Task: estimate the a learned potential, on slabs that it relaxed and DFT didn't result for tetragonal Al3AgAs2Te2 (space group P-4m2, #115) (face: (1 1 4)).
Answer: area-weighted surface energy of the Wulff shape (MLIP-relaxed slabs, no DFT relaxation) 0.63 J/m², fractional contribution of the dominant facet family to the Wulff surface area, using MLFF-relaxed rather than DFT-relaxed slabs 50 %, flatness of the equilibrium crystal shape from slabs relaxed with a machine-learning potential rather than DFT 1.58, Wulff shape elongation (MLIP-relaxed slabs, no DFT relaxation) 1, sphericity of the equilibrium crystal shape from slabs relaxed with a machine-learning potential rather than DFT 0.89 and proportion of the equilibrium habit covered by {114} faces, based on MLP-relaxed slabs without DFT re-relaxation 50 %

Q: What does a learned potential, on slabs that it relaxed and DFT didn't give for monoclinic Nb8La3O24 (space group C2/m, #12)?
A: The area-weighted surface energy of the Wulff shape (MLIP-relaxed slabs, no DFT relaxation) is 1.18 J/m², the fractional contribution of the dominant facet family to the Wulff surface area, using MLFF-relaxed rather than DFT-relaxed slabs is 25 %, the flatness of the equilibrium crystal shape from slabs relaxed with a machine-learning potential rather than DFT is 1.01, the Wulff shape elongation (MLIP-relaxed slabs, no DFT relaxation) is 1.04 and the sphericity of the equilibrium crystal shape from slabs relaxed with a machine-learning potential rather than DFT is 0.93.

Q: What does a learned potential, on slabs that it relaxed and DFT didn't give for rhombohedral Mn7F16 (space group R-3, #148)?
A: The area-weighted surface energy of the Wulff shape (MLIP-relaxed slabs, no DFT relaxation) is 0.41 J/m², the fractional contribution of the dominant facet family to the Wulff surface area, using MLFF-relaxed rather than DFT-relaxed slabs is 88 %, the flatness of the equilibrium crystal shape from slabs relaxed with a machine-learning potential rather than DFT is 1, the Wulff shape elongation (MLIP-relaxed slabs, no DFT relaxation) is 1.5 and the sphericity of the equilibrium crystal shape from slabs relaxed with a machine-learning potential rather than DFT is 0.83.

Task: estimate the a learned potential, on slabs that it relaxed and DFT didn't result for orthorhombic Sr2GeSe4 (space group Ama2, #40).
Answer: area-weighted surface energy of the Wulff shape (MLIP-relaxed slabs, no DFT relaxation) 0.52 J/m², fractional contribution of the dominant facet family to the Wulff surface area, using MLFF-relaxed rather than DFT-relaxed slabs 42 %, flatness of the equilibrium crystal shape from slabs relaxed with a machine-learning potential rather than DFT 1, Wulff shape elongation (MLIP-relaxed slabs, no DFT relaxation) 1.19 and sphericity of the equilibrium crystal shape from slabs relaxed with a machine-learning potential rather than DFT 0.91